Simulation summary

Compound; Symmetry; System; Functional; Formation energy [eV atom⁻¹]; experiment
CdCuAgSiTe4; I-4; -; HSE06+D3; -0.20; -
Ca3(AsO4)2 (calcium arsenate); R-3m; -; r²SCAN; -2.47; Ca3(AsO4)2 (R3c): formation enthalpy -3298.7 kJ/mol (single crystal, 298 K)
TaHf6GdO16; P1; -; r²SCAN; -3.69; -
Cs3NaW2S8; P-3m1; -; r²SCAN; -1.16; -
GaAgSi3H2Cl3; P-1; -; r²SCAN; -0.48; -
InAgZr; Pnma; -; r²SCAN; -0.17; -
Al3Rh2Ru2Ti2; I4/mmm; -; r²SCAN; -0.89; -
MgCs2S3; P-1; without spin polarization; r2SCAN+rVV10; -1.31; -